{"compound": "MgVP2O7", "space_group": "C2", "method": "HSE06", "max abs(m) in V atomic spheres [μ_B]": 2.27}
{"compound": "Cs2LiCrO4", "space_group": "Cc", "method": "HSE06", "max abs(m) in Cr atomic spheres [μ_B]": 0.78}